Calculations on MgSn₂HgSe₄ [P2/m, monoclinic] with PET-OMAD-S (machine-learned potential) yield a polycrystalline shear modulus in the Voigt-Reuss-Hill approximation of 20.74 GPa, an E_Hill of 55.56 GPa, a Voigt-Reuss-Hill Poisson ratio ν_VRH of 0.339, a longitudinal sound speed in the polycrystalline material of 3.551 km/s, a transverse sound velocity v_t of the polycrystalline aggregate of 1.752 km/s and a θ_D from the mean sound velocity of 203.3 K.
Calculations on Zr₄O₂SbS [P6̄m2, hexagonal] with DFT-PBEsol yield a polycrystalline shear modulus in the Voigt-Reuss-Hill approximation of 63.30 GPa, an E_Hill of 167.5 GPa, an elastic stiffness c11 of 210.8 GPa, an elastic stiffness c12 of 117.7 GPa, an elastic stiffness c13 of 126.3 GPa and an elastic stiffness c33 of 271.6 GPa.
With PET-OMat-S (machine-learned potential), we obtain for Pt₃SiGe [Cmcm, orthorhombic] a polycrystalline shear modulus in the Voigt-Reuss-Hill approximation of 53.48 GPa, an E_Hill of 145.8 GPa, a highest phonon frequency at q = 0 for the cell used in the calculation of 357.6 cm⁻¹, an enthalpy of mixing ΔH_mix from the Cmcm end members Pt₃Ge₂ and Pt₃Si₂ of -13.52 meV per atom, a Voigt-Reuss-Hill Poisson ratio ν_VRH of 0.363 and a longitudinal sound speed in the polycrystalline material of 4.167 km/s.
With SOGGA, we obtain for Li₂MgHgBi₂ [P4̄m2, tetragonal] a polycrystalline shear modulus in the Voigt-Reuss-Hill approximation of 14.77 GPa, an E_Hill of 39.00 GPa, an elastic stiffness c11 of 60.39 GPa, an elastic stiffness c12 of 21.65 GPa, an elastic stiffness c13 of 27.37 GPa and an elastic stiffness c33 of 51.53 GPa.
Calculations on Ba₂ScBiO₆ [R3̄, rhombohedral] with hybrid DFT (HSE06) (remark: doubtful: the cell is unstable against strain in DFT) yield a polycrystalline shear modulus in the Voigt-Reuss-Hill approximation of 88.70 GPa, an E_Hill of 219.6 GPa, an elastic stiffness c11 of 257.6 GPa, an elastic stiffness c12 of 80.59 GPa, an elastic stiffness c13 of 80.88 GPa and an elastic stiffness c33 of 257.0 GPa.
Calculations on RhAu2Zn4 [I4/mmm] with PET-OMat-S (machine-learned potential) yield a polycrystalline shear modulus in the Voigt-Reuss-Hill approximation of 45.21 GPa, an E_Hill of 119.8 GPa, an elastic stiffness c11 of 183.8 GPa, an elastic stiffness c12 of 60.66 GPa, an elastic stiffness c13 of 95.05 GPa and an elastic stiffness c33 of 157.3 GPa.
With MACE-MPA-0 (machine-learned potential), we obtain for Zn3GaAlO6 [R3m] a polycrystalline shear modulus in the Voigt-Reuss-Hill approximation of 50.07 GPa, an E_Hill of 136.0 GPa, an elastic stiffness c11 of 224.5 GPa, an elastic stiffness c12 of 152.9 GPa, an elastic stiffness c13 of 97.85 GPa and an elastic stiffness c33 of 286.1 GPa.
Calculations on Cu₂SiTeS₂ [Cc, monoclinic] with PET-OMat-S (machine-learned potential) yield a polycrystalline shear modulus in the Voigt-Reuss-Hill approximation of 28.36 GPa, an E_Hill of 74.48 GPa, a highest phonon frequency at q = 0 for the cell used in the calculation of 469.3 cm⁻¹, an enthalpy of mixing ΔH_mix from the Imm2 end members Cu₂SiS₃ and Cu₂SiTe₃ of 57.95 meV per atom, a Voigt-Reuss-Hill Poisson ratio ν_VRH of 0.313 and a longitudinal sound speed in the polycrystalline material of 4.707 km/s.
Calculations on Rb2YScS4 [P-3m1] with DFT-PBEsol yield a polycrystalline shear modulus in the Voigt-Reuss-Hill approximation of 29.69 GPa, an E_Hill of 74.02 GPa, an elastic stiffness c11 of 88.53 GPa, an elastic stiffness c12 of 30.49 GPa and an elastic stiffness c13 of 26.98 GPa.
With DFT (LDA), we obtain for SnGe₃Si₆ [I4̄m2, tetragonal] a polycrystalline shear modulus in the Voigt-Reuss-Hill approximation of 57.99 GPa, an E_Hill of 141.2 GPa, an elastic stiffness c11 of 169.0 GPa, an elastic stiffness c12 of 26.82 GPa and an elastic stiffness c13 of 54.11 GPa.
With SevenNet-0+D3(BJ) (machine-learned potential), we obtain for Tl₃Ga₃S₃Te₂Se [P31m, trigonal] a polycrystalline shear modulus in the Voigt-Reuss-Hill approximation of 5.93 GPa, an E_Hill of 16.50 GPa, an elastic stiffness c11 of 37.66 GPa, an elastic stiffness c12 of 23.21 GPa, an elastic stiffness c13 of 17.13 GPa and an elastic stiffness c33 of 36.96 GPa.
With DFT-PBEsol, we obtain for Be₂Mg₂Se₃S [Cm, monoclinic] a polycrystalline shear modulus in the Voigt-Reuss-Hill approximation of 27.60 GPa, an E_Hill of 72.33 GPa, a Voigt-Reuss-Hill Poisson ratio ν_VRH of 0.310, a longitudinal sound speed in the polycrystalline material of 5.401 km/s and a transverse sound velocity v_t of the polycrystalline aggregate of 2.833 km/s.
With PET-OMat-S (machine-learned potential), we obtain for HfMo₃N₄ [Pm3̄m, cubic] a polycrystalline shear modulus in the Voigt-Reuss-Hill approximation of 111.1 GPa, an E_Hill of 299.2 GPa, an elastic stiffness c11 of 601.5 GPa, an elastic stiffness c12 of 186.2 GPa, an elastic stiffness c44 of 71.11 GPa and a Voigt-Reuss-Hill Poisson ratio ν_VRH of 0.346.
Calculations on ScIr₂Ga₄ [R3̄m, rhombohedral] with SevenNet-0 (machine-learned potential) yield a polycrystalline shear modulus in the Voigt-Reuss-Hill approximation of 22.88 GPa, an E_Hill of 65.10 GPa, an elastic stiffness c11 of 199.6 GPa, an elastic stiffness c12 of 145.1 GPa, an elastic stiffness c13 of 104.2 GPa and an elastic stiffness c33 of 173.1 GPa.
Calculations on In₄GaN₅ [Imm2, orthorhombic] with DFT-PBEsol yield a polycrystalline shear modulus in the Voigt-Reuss-Hill approximation of 59.80 GPa, an E_Hill of 157.4 GPa, a Voigt-Reuss-Hill Poisson ratio ν_VRH of 0.316, a calculated Vickers hardness (empirical relation) of 9.030 GPa, a longitudinal sound speed in the polycrystalline material of 5.716 km/s and a transverse sound velocity v_t of the polycrystalline aggregate of 2.962 km/s.
Calculations on Ta₄GeP₃ [C2, monoclinic] with MACE-MPA-0 (machine-learned potential) yield a polycrystalline shear modulus in the Voigt-Reuss-Hill approximation of 109.2 GPa, an E_Hill of 273.6 GPa, a highest phonon frequency at q = 0 for the cell used in the calculation of 319.1 cm⁻¹, a Voigt-Reuss-Hill Poisson ratio ν_VRH of 0.253, a longitudinal sound speed in the polycrystalline material of 5.364 km/s and a transverse sound velocity v_t of the polycrystalline aggregate of 3.085 km/s.
With DFT-PBEsol, we obtain for Cu₂HgCl₃I [P1, triclinic] a polycrystalline shear modulus in the Voigt-Reuss-Hill approximation of 7.61 GPa, an E_Hill of 20.42 GPa, a highest phonon frequency at q = 0 for the cell used in the calculation of 247.9 cm⁻¹, a Voigt-Reuss-Hill Poisson ratio ν_VRH of 0.342, a longitudinal sound speed in the polycrystalline material of 2.476 km/s and a transverse sound velocity v_t of the polycrystalline aggregate of 1.212 km/s.
With DFT-PBEsol, we obtain for GeO2 [Pna21] a polycrystalline shear modulus in the Voigt-Reuss-Hill approximation of 19.51 GPa, an E_Hill of 44.17 GPa, a Voigt-Reuss-Hill Poisson ratio ν_VRH of 0.132, a longitudinal sound speed in the polycrystalline material of 3.517 km/s and a transverse sound velocity v_t of the polycrystalline aggregate of 2.290 km/s. In experiments on GeO2 (amorphous), the Poisson's ratio is 0.192 and the longitudinal speed of sound is 3510 m/s. In experiments on GeO2 (amorphous, glass), the Young's modulus is 43.3 GPa. In experiments on GeO2 (rutile, P42/mnm), the transverse speed of sound is 4.9 km/s (298 K). In experiments on GeO2 (tetragonal, P42/mnm), the shear modulus is 150 GPa.
With PET-OMat-S+D3(BJ) (machine-learned potential), we obtain for Hg₄Te₃Se [Pm, monoclinic] a polycrystalline shear modulus in the Voigt-Reuss-Hill approximation of 9.26 GPa, an E_Hill of 24.75 GPa, a highest phonon frequency at q = 0 for the cell used in the calculation of 160.3 cm⁻¹, an enthalpy of mixing ΔH_mix from the Pnma end members HgSe and HgTe of 4.943 meV per atom and a Voigt-Reuss-Hill Poisson ratio ν_VRH of 0.337.
With DFT-PBEsol, we obtain for CdSn₃S₄ [P4/mmm, tetragonal] a polycrystalline shear modulus in the Voigt-Reuss-Hill approximation of 28.77 GPa, an E_Hill of 74.87 GPa, an elastic stiffness c11 of 98.20 GPa, an elastic stiffness c12 of 61.62 GPa, an elastic stiffness c13 of 24.28 GPa and an elastic stiffness c33 of 148.1 GPa.
Calculations on InGa₃As₂SbP [Pm, monoclinic] with PET-MAD-S 1.6 (machine-learned potential) yield a polycrystalline shear modulus in the Voigt-Reuss-Hill approximation of 34.14 GPa, an E_Hill of 85.78 GPa, a highest phonon frequency at q = 0 for the cell used in the calculation of 316.2 cm⁻¹, an enthalpy of mixing ΔH_mix from the Amm2 end members InGa₃As₂Sb₂ and InGa₃As₂P₂ of 24.89 meV per atom, a Voigt-Reuss-Hill Poisson ratio ν_VRH of 0.257 and a calculated Vickers hardness (empirical relation) of 5.154 GPa.
Calculations on In₄GaNAs₄ [I4̄, tetragonal] with PET-OMAD-S (machine-learned potential) yield a polycrystalline shear modulus in the Voigt-Reuss-Hill approximation of 30.16 GPa, an E_Hill of 78.36 GPa, an elastic stiffness c11 of 99.43 GPa, an elastic stiffness c12 of 43.46 GPa, an elastic stiffness c13 of 52.04 GPa and an elastic stiffness c33 of 91.29 GPa.
With PET-OMat-S (machine-learned potential), we obtain for Mg2ZnNi [P4/mmm] a polycrystalline shear modulus in the Voigt-Reuss-Hill approximation of 32.10 GPa, an E_Hill of 83.56 GPa, an elastic stiffness c11 of 130.3 GPa, an elastic stiffness c12 of 14.85 GPa, an elastic stiffness c13 of 64.79 GPa and an elastic stiffness c33 of 81.26 GPa.
Calculations on Bi₃SbSe₆ [Pm, monoclinic] with PET-MAD-S 1.6+D3(BJ) (machine-learned potential) yield a polycrystalline shear modulus in the Voigt-Reuss-Hill approximation of 19.54 GPa, an E_Hill of 49.31 GPa, a highest phonon frequency at q = 0 for the cell used in the calculation of 191.8 cm⁻¹, an enthalpy of mixing ΔH_mix from the R3̄m end members Bi₂Se₃ and Sb₂Se₃ of -0.408 meV per atom and a Voigt-Reuss-Hill Poisson ratio ν_VRH of 0.262.